## low quartz (silicon(IV) oxide), substitutional C impurity at the Si site complexed with H at an interstitial site (C_Si–H_i), charge 0, spin 1/2, about C1 symmetry, nucleus: O with 1 C at 1.38 Å and 1 Si at 1.65 Å, 1.38 Å from the atom with the most spin
r2SCAN on HSE06 geometries results
remark: this charge is never the stable one; in a test radical the isotropic part was over 25% off the all-electron value
¹⁷O A_iso: -19.3 MHz
A_dip(¹⁷O) (A∥ = A_iso + 2A_dip): -16.2 MHz

## baddeleyite-type hafnium(IV) oxide, interstitial Hf (Hf_i), charge -1, spin 1/2, about C1 symmetry, nucleus: O with 4 Hf at 2.10 to 2.26 Å, 3.26 Å from the atom with the most spin
PBEsol on HSE06 geometries results
¹⁷O A_iso: -15.7 MHz
A_dip(¹⁷O) (A∥ = A_iso + 2A_dip): -4.31 MHz
¹⁷O quadrupole coupling constant: -0.97 MHz
∫(ρ↑ − ρ↓) dV over the atom's Voronoi cell: 0.058 electrons